First-principles data

When an intermediate of the gas-phase ligand exchange MnCp2 + AlCl3 → MnCpCl + AlCpCl2 (sextet, with both the old and the new bonds) is calculated with ωB97X-D3(BJ), the Mn-C distance (bond that the reaction breaks) is 2.51 Å, the Mn-C Mayer bond order (bond that the reaction breaks) is 0.42, the Al-Cl distance (bond that the reaction breaks) is 2.19 Å, the Al-Cl Mayer bond order (bond that the reaction breaks) is 0.81, the Mn-Cl distance (bond that the reaction forms) is 2.50 Å and the Mn-Cl Mayer bond order (bond that the reaction forms) is 0.44.